When a Si atom (bonded to 3 N at 1.71 to 1.79 Å and 1 Se at 2.27 Å; bonded to the added Se; 2.1 Å into the amorphous Si3N4 from the interface at the metal face (0001) of Al0.25Ga0.75N) at an N dangling bond (backed by two Si and one Al) with Se in place of the N (charge 0; 1.4 Å into the amorphous Si3N4 from the interface at the metal face (0001) of Al0.25Ga0.75N) in a stack of Al0.25Ga0.75N capped with Si3N4 on its polar surfaces is calculated with HSE06 (remark: one small model of the interface), the IAO atomic charge of silicon in the electronic ground state is 1.29 e.
When a Si atom (bonded to 3 O at 1.61 to 1.64 Å and 1 Si at 2.44 Å; 1.4 Å from the defect's centre; 4.3 Å into the amorphous SiO2 from the interface) at an O vacancy (charge 0; 4.8 Å into the amorphous SiO2 from the interface) in a stack of amorphous Al2O3 on amorphous SiO2 is calculated with HSE06 (remark: one small model of the interface), the IAO atomic charge of silicon in the electronic ground state is 1.38 e.
We ran HSE06 on a Si atom (bonded to 2 O at 1.64 to 1.69 Å and 2 N at 1.69 to 1.77 Å; bonded to the added N; 1.7 Å into the amorphous Si4O5N2 from the interface) at an O vacancy with added NH (charge 0; 0.2 Å into the amorphous Si4O5N2 from the interface) in a stack of Si4O5N2 on Si(001) (remark: one small model of the interface) and found that its IAO atomic charge of silicon in the electronic ground state is 1.68 e.
When an added Si atom (bonded to 4 N at 1.72 to 1.97 Å; 1.6 Å into the Al0.25Ga0.75N from the interface at the metal face (0001) of Al0.25Ga0.75N) at a Ga dangling bond (backed by three N) with Si in place of the Ga (charge +2; 1.6 Å into the Al0.25Ga0.75N from the interface at the metal face (0001) of Al0.25Ga0.75N) in a stack of Al0.25Ga0.75N capped with SiO2 on its polar surfaces is calculated with HSE06 (remark: one small model of the interface), the IAO atomic charge of silicon in the electronic ground state is 1.49 e.
When a Si atom (bonded to 3 Si at 2.34 to 2.39 Å and 1 P at 2.35 Å; bonded to the added P; 2.4 Å into the Si from the interface) at P on Si's site with added H (charge +2; 2.7 Å into the Si from the interface) in a stack of SiO2-covered Si(001) is calculated with HSE06 (remark: one small model of the interface), the IAO atomic charge of silicon in the electronic ground state is 0.02 e.
When a Si atom (bonded to 3 C at 1.86 to 1.97 Å; 1.8 Å from the defect's centre; 7.1 Å into the 4H-SiC from the interface) at a C vacancy (charge 0; 6.9 Å into the 4H-SiC from the interface) in a stack of SiO2 on (11-20)-oriented SiC (4H polytype) is calculated with HSE06 (remark: one small model of the interface), the IAO atomic charge of silicon in the electronic ground state is 0.76 e.
When a Si atom (bonded to 3 O at 1.66 to 1.71 Å and 1 Hf at 3.08 Å; 1.3 Å from the defect's centre; 0.7 Å into the amorphous SiO2 from the interface) at an O vacancy (charge 0; 0.6 Å into the amorphous SiO2 from the interface) in a stack of monoclinic HfO2(001) on amorphous SiO2 is calculated with HSE06 (remark: one small model of the interface), the IAO atomic charge of silicon in the electronic ground state is 0.97 e.
We ran HSE06 on a Si atom (bonded to 1 H at 1.48 Å, 2 O at 1.63 to 1.64 Å and 1 Si at 2.36 Å; bonded to the added H; 0.1 Å into the Si0.75Ge0.25 from the interface) at interstitial H (charge 0; spin moment 1 μB; 0.9 Å into the amorphous SiO2 from the interface) in a stack of SiO2/Si0.75Ge0.25(001) strained to Si (remark: one small model of the interface; the alloy is an ordered stand-in) and found that its IAO atomic charge of silicon in the electronic ground state is 1.15 e.